Simulation summary

Q: What does DFT-r2SCAN give for iodine trapped by the iridium vacancy in Ir-Al compound IrAl in Pm-3m (I coordination: 8 Al + 6 Ir) (remark: not checked against measurements; the real crystal is probably full of vacancies, unlike this ideal one; the small cell strains the interstitial, raising its energy)?
A: The ZPE-uncorrected E_bind(I_i–vacancy) with attraction taken as positive is 6.35 eV and the ZPE-corrected binding energy of interstitial iodine to the vacancy (positive for attraction) is 6.36 eV.

Task: estimate the DFT-r2SCAN result for iodine trapped by the hafnium vacancy in hafnium nitride HfN in Fm-3m (I coordination: 6 N + 12 Hf) (remark: not checked against measurements; the lowest interstitial has a host atom off its site, which may take a high barrier to reach; the small cell strains the interstitial, raising its energy).
Answer: ZPE-uncorrected E_bind(I_i–vacancy) with attraction taken as positive 6.93 eV and ZPE-corrected binding energy of interstitial iodine to the vacancy (positive for attraction) 6.95 eV

Task: estimate the DFT-r2SCAN result for iodine trapped by the aluminum vacancy in titanium aluminum nitride TiAlN2 in I4_1/amd (I next to 6 N and 1 Ti, one Ti atom moved from its own site to a site of Al) (remark: not checked against measurements; the small cell strains the interstitial, raising its energy; the lone vacancy reconstructs, with one Ti atom moved from its own site to a site of Al).
Answer: ZPE-uncorrected E_bind(I_i–vacancy) with attraction taken as positive 4.02 eV and ZPE-corrected binding energy of interstitial iodine to the vacancy (positive for attraction) 4.02 eV